{"formula": "amorphous In-Ga-Zn oxide (In:Ga:Zn = 1:2:1)", "case": "Ga atom (bonded to 5 O; to 4 O without the defect; 2.06 Å from the defect) at an O vacancy (charge 0; the missing O was bonded to 1 In and 2 Ga; nearest metals In at 1.6 Å, Ga at 1.7 Å, Ga at 2.1 Å, Ga at 3.5 Å and Ga at 3.7 Å)", "xc": "DFT (r2SCAN)", "remark": "such values missed their lab check; a learned potential made the glass", "⁷¹Ga quadrupole coupling C_Q (eQV_zz/h) [MHz]": 21.8, "ηQ": 0.18}
{"formula": "InGaZnO4 (amorphous, quench rate = 3 K/ps)", "case": "Ga atom (bonded to 4 O; 3.85 Å from the defect) at an O vacancy (charge +2; the missing O was bonded to 2 Ga and 1 Zn; nearest metals Ga at 1.9 Å, Ga at 2.0 Å, Zn at 2.7 Å, Zn at 2.8 Å and Zn at 3.2 Å)", "xc": "DFT (r2SCAN)", "remark": "such values missed their lab check; a learned potential made the glass", "⁷¹Ga quadrupole coupling C_Q (eQV_zz/h) [MHz]": -17.1, "ηQ": 0.52}
{"formula": "a-Ga2O3", "case": "Ga atom (with a share of the trapped electrons; neighbours O at 1.86, 1.93 and 2.11 Å; H at 2.04 Å; nearest metal Ga at 2.44 Å; 1.5 Å from the defect) at an O vacancy holding one H (charge -1; as H on metal; the missing O was bonded to 3 Ga; nearest metals Ga at 1.5 Å, Ga at 1.7 Å, Ga at 2.2 Å, Ga at 2.9 Å and Ga at 3.4 Å)", "xc": "DFT (r2SCAN)", "remark": "such values missed their lab check; a learned potential made the glass; metals trap two of the electrons, and in HSE06 such forms are almost never as stable as charge +1; includes a lasting rearrangement of the glass", "⁷¹Ga quadrupole coupling C_Q (eQV_zz/h) [MHz]": -39.0, "ηQ": 0.58}
{"formula": "amorphous In-Ga-Zn oxide (In:Ga:Zn = 1:3:2)", "case": "Ga atom (bonded to 4 O at 1.81 to 1.89 Å) (the lower in coupling of 2 such), defect-free, quenched sample 7", "xc": "DFT (r2SCAN)", "remark": "such values missed their lab check; a learned potential made the glass", "⁷¹Ga quadrupole coupling C_Q (eQV_zz/h) [MHz]": -6.9, "ηQ": 0.42}
{"formula": "In-Ga-Zn oxide (amorphous, 1:1:4 metal atomic ratio)", "case": "Ga atom (bonded to 4 O; 3.45 Å from the defect) at interstitial H (charge -1; as H on metal; nearest metals Ga at 1.6 Å, Zn at 2.6 Å, Zn at 2.9 Å, Zn at 3.0 Å and Zn at 3.0 Å)", "xc": "DFT (r2SCAN)", "remark": "such values missed their lab check; a learned potential made the glass; usually not the lowest form at this charge", "⁷¹Ga quadrupole coupling C_Q (eQV_zz/h) [MHz]": -9.3, "ηQ": 0.60}
{"formula": "a-InGaO (In:Ga = 1:2)", "case": "Ga atom (bonded to 5 O; to 4 O without the defect; 3.76 Å from the defect) at an O vacancy (charge 0; the missing O was bonded to 1 In and 3 Ga; nearest metals In at 1.8 Å, Ga at 1.9 Å, Ga at 2.3 Å, Ga at 2.3 Å and Ga at 3.2 Å)", "xc": "LAK on r2SCAN geometries", "remark": "such values missed their lab check; a learned potential made the glass", "⁷¹Ga quadrupole coupling C_Q (eQV_zz/h) [MHz]": -9.0}
{"formula": "In-Ga-Zn oxide (amorphous, 2:3:1 metal atomic ratio)", "case": "Ga atom (with a share of the trapped electrons; neighbours O at 1.88, 1.98 and 2.01 Å; nearest metal In at 2.75 Å; 2.5 Å from the defect) at interstitial H (charge -1; as a hydroxyl; nearest metals Ga at 2.5 Å, Ga at 2.7 Å, In at 2.8 Å, In at 3.0 Å and Ga at 3.2 Å)", "xc": "LAK on r2SCAN geometries", "remark": "such values missed their lab check; a learned potential made the glass; it may ionize in a larger cell; metals trap two of the electrons, and in HSE06 such forms are almost never as stable as charge +1", "⁷¹Ga quadrupole coupling C_Q (eQV_zz/h) [MHz]": 18.6, "ηQ": 0.75}
{"formula": "In-Ga-Zn oxide (amorphous, 2:2:1 metal atomic ratio)", "case": "Ga atom (bonded to 5 O; 2.88 Å from the defect) at interstitial H (charge -1; as a hydroxyl; nearest metals Ga at 2.3 Å, In at 2.7 Å, Ga at 2.9 Å, In at 2.9 Å and Ga at 2.9 Å)", "xc": "HSE06 on r2SCAN geometries", "remark": "such values missed their lab check; a learned potential made the glass; metals trap two of the electrons, and in HSE06 such forms are almost never as stable as charge +1", "⁷¹Ga quadrupole coupling C_Q (eQV_zz/h) [MHz]": -20.5}